[RPBE//r2SCAN+rVV10] Ru(0001) whose terrace holds 1.0 F atoms per nm², etch step *RuO3 + *F → RuO3F(g) (the Ru is an adatom, and takes F from the terrace), 1.01 nm² cell (remark: not checked against measurements; a structure isn't fully relaxed; its electronic state is in doubt; other bonds change too): ΔEr for forming the adsorbed products, before they desorb = 0.37 eV
[RPBE on r2SCAN geometries] niobium(III) nitride (NbN) (P-6m2, #187), interstitial Si (Si_i) diffusion (remark: not checked against measurements): activation energy for migration within the (001) plane = 1.69 eV, upper bound on the migration barrier for three-dimensional diffusion = 2.64 eV, solution energy at the highest saddle point, relative to bulk Si = 9.68 eV
[r2SCAN+rVV10 + harmonic transition-state theory on rescaled rev-vdW-DF2 geometries and vibrations] near-surface diffusion of atomic O into the W(110) slab, 1.8 O atoms/nm², from its most stable site on the surface to that 2.15 to 4.3 Å deep: log₁₀ k (T = 200 °C, k in s⁻¹) = -47.8, log₁₀ k (T = 300 °C, k in s⁻¹) = -37.2, log₁₀ k (T = 400 °C, k in s⁻¹) = -29.8
[rev-vdW-DF2] the reaction RhO(acac)* → RhO* + acac* on Rh(211), acac: acetylacetonate: r(Rh···O) of the scissile bond in the transition structure = 2.98 Å, magnitude of the TS imaginary frequency with the slab atoms held fixed = 50 cm^-1, Q_ads^TS (Bader, net) = -1.09 e, ZPE difference between transition state and initial state = -0.01 eV
[ωB97M-V//ωB97X-D3(BJ)] gas-phase dissociative ionization e⁻ + Mo(CNMe) → Mo⁺ + CNMe + 2 e⁻, CNMe: methyl isocyanide (remark: not checked against measurements; a ground state's spin is unsure): reaction threshold energy from thermochemistry at 0 K = 7.39 eV
[r2SCAN] polar orthorhombic (Pca21) HfO2 with La on 6.25% of the cation sites and compensating vacancies on 1.56% of the O sites, stress-free, one quasi-random Hf30La2O63 cell, uniform polarization reversal through the tetragonal structure (remark: the same calculation in r2SCAN+rVV10 missed its lab check; the tetragonal structure is distorted; real films switch at far lower fields): intrinsic Ec from the steepest slope of the path (forward) = 19.1 MV/cm, intrinsic coercive field from max. dE/dP along the path, backward switching = 10.2 MV/cm
[RPBE//r2SCAN+rVV10] ZrO2(-111) (monoclinic, fluorinated surface, 18.0 F/nm²), reaction Zr(Me2amd)* + 3 F* → Zr vacancy + ZrF3(Me2amd)(g) (Me2amd = N,N'-dimethylacetamidinate) at a top Zr atom (originally bonded to already come out onto the surface, 6.4 Å from its site, and has 6 F), in a rebuilt form of the surface, 1.33 nm² cell (remark: not checked against measurements; includes a rearrangement of the surface; the surface has many rebuilt forms, and lower ones may exist; the surface is metastable, as it has a lower form): energy required for desorption of the etch product = 0.31 eV
[HSE06] tetragonal (P42/nmc) ZrO2 with Al on 12.5% of the cation sites, Ti on 6.25% of the cation sites and compensating vacancies on 3.12% of the O sites, stress-free, one quasi-random Zr26Al4Ti2O62 cell (remark: not checked against measurements; the tetragonal cell is distorted, and is tetragonal only on average): average ion-clamped dielectric constant ε∞ = 4.44
[optB88-vdW//r2SCAN+rVV10] bare (110) face of molybdenum, reaction MoO2Cl2 → MoO2Cl* + Cl* at a full inhibitor layer of acetylacetone (enol) (bound by Hacac → C5H7O2* + ½ H2; 3.3 per nm²), less one molecule per cell,, 1.54 nm² cell (remark: not checked against measurements; from a constrained structure, not a true saddle; its electronic state is in doubt): saddle-point energy relative to the isolated reactants = -2.26 eV, barrier height measured from the adsorbed state = 0.67 eV
[ωB97M-V//ωB97X-D3(BJ)] gaseous Co(PF3)2, name: bis(trifluorophosphine)cobalt (remark: not checked against measurements; the double hybrid and the other functionals disagree): vertical ionization potential = 7.39 eV, IP_ad = 6.48 eV
[ωB97M-V//ωB97X-D3(BJ)] gas-phase dissociation thd → (CH3)3CCCHC(O)C(CH3)3 + O, parent molecule: the neutral radical of the 2,2,6,6-tetramethyl-3,5-heptanedionato ligand (remark: not checked against measurements): bond strength (BDE, 0 K) = 5.41 eV
[transition-state theory on rev-vdW-DF2//r2SCAN+rVV10] amorphous SiO2 with 4.1 OH per nm², bis(ethylcyclopentadienyl)ruthenium adsorbed on a full inhibitor layer of 1,2,4-triazole (bound by triazole + OH* → C2H2N3* + H2O; 3.4 per nm²), 1.45 nm² cell (remark: not checked against measurements; one patch of a glass that a learned potential made; the slab has a lower form; with estimated vibrations): activation energy for molecular desorption from the Arrhenius equation at 250 °C = 0.60 eV, log10(k_des/s⁻¹) for molecular desorption at 150 °C = 11.1, log10(k_des/s⁻¹) for molecular desorption at 250 °C = 12.5
[r2SCAN ΔSCF] TiN(001)/monoclinic HfO2(010)/TiN(001) capacitor, Hf atom (bonded to 7 O at 2.06 to 2.35 Å and 1 N at 2.68 Å; 2.7 Å into the monoclinic HfO2(010) from the electrode's outer plane) in a stack (remark: atoms' shifts narrowly missed their lab check; one small model of the interface; the stack has a lower, rebuilt form; a final state screened by an electron from the metal, up to 1 eV under the poorly screened one; the oxide's binding energies are probably too high): offset of the solid's Fermi-referenced Hf 4f binding energy from the vacuum-referenced Hf 4f ionization energy of gaseous HfF4 = -7.78 eV
[r2SCAN-D4//ωB97X-D3(BJ)] gas-phase dissociative electron attachment e⁻ + TaO(OMe)2 → TaO(OMe)⁻ + OCH3 (remark: not checked against measurements): reaction threshold energy from thermochemistry at 0 K = 3.95 eV
[PBEsol on rescaled r2SCAN geometries] copper (Cu) (Fm-3m, #225), (111) cleavage with Sc replacing Cu atoms at the fracture plane, 4.52 Sc per nm² or 1 per 4 primitive cells of the plane, neutral cell, cut between atomic planes 2.06 Å apart (remark: not checked against measurements): relaxed cleavage energy (sum over both faces) = 2.68 J m-2
[rev-vdW-DF2//r2SCAN+rVV10] clean CoSi2(111) terminated by a Si-Co-Si trilayer, H2 adsorbed, 1.10 nm² cell (remark: not checked against measurements): adsorption energy for molecular (undissociated) adsorption, negative if favourable = -0.06 eV